With vdW-DF-cx, we obtain for Rb2Pt3Se4 in Fmmm a formation enthalpy of -0.65 eV per atom.

Calculations on Ti4AuCu in P4/mmm with DFT (PBEsol) yield a formation enthalpy of -0.25 eV per atom.

With revTPSS, we obtain for HfZn3 in Pm-3m a formation enthalpy of -0.21 eV per atom.

With r2SCAN meta-GGA, we obtain for Ba2IBr3 in P-4m2 a formation enthalpy of -2.54 eV per atom.

With DFT-LDA, we obtain for CaHgIn2F10 in P-1 (remark: doubtful: it includes the strain energy of another functional's geometry) a formation enthalpy of -2.63 eV per atom.

Calculations on InGa3N3As in Cm with HSE06 hybrid DFT (remark: doubtful: it includes the strain energy of another functional's geometry) yield a formation enthalpy of -0.19 eV per atom.

Calculations on LaIrGa3 in I4mm with DFT (PBEsol) yield a formation enthalpy of -0.67 eV per atom.

With PET-MAD-S 1.6 (machine-learned potential), we obtain for Cu3AuZn4 in P4/mmm a formation enthalpy of -0.14 eV per atom.